a Si dangling bond (backed by three Si) with added S near the interface of SiO2 on Si0.75Ge0.25(001) strained to Si, 0.8 Å into the Si0.75Ge0.25 from interface 2 by r2SCAN (remark: one site in one model; the site was built around H, so may be tight; a lower structure may be missing; the passivant also bonds to other atoms; the defect moves or rebonds away from this site; not checked against measurements) -> passivation reaction energy (negative if exothermic) exchanging atoms with orthorhombic S8 (Fermi level at mid-gap of Si0.75Ge0.25) -0.66 eV, passivation reaction energy (negative if exothermic) from H2S, releasing H2 (Fermi level at mid-gap of Si0.75Ge0.25) -0.38 eV
O vacancy with added S near the amorphous SiO2/amorphous InGaZnO4 interface (model 2), 1.3 angstroms inside the InGaZnO4 (amorphous) from interface 2 by HSE06 (remark: one site in one model; a lower structure may be missing; the passivant doesn't stay bonded at the defect; an unsure charge correction; its depth differs with its charge; not checked against measurements) -> energy of the passivation reaction exchanging atoms with orthorhombic S8 (negative if exothermic), Fermi energy at mid-gap of amorphous InGaZnO4 -1.88 eV, E_pass for H2S passivation with H2 evolution, negative if exothermic, EF = midgap of amorphous InGaZnO4 -1.46 eV
(V_O + S) near the interface of GaN(0001) with overlying Al2O3, interface 1 between GaN (Ga face, (0001)) and amorphous Al2O3, 0.8 Å into the Al2O3 by HISS (remark: one site in one model; a lower structure may be missing; not checked against measurements) -> passivation reaction energy (negative if exothermic) exchanging atoms with orthorhombic S8 (Fermi level at mid-gap of GaN) -1.03 eV, passivation reaction energy (negative if exothermic) from H2S, releasing H2 (Fermi level at mid-gap of GaN) -0.54 eV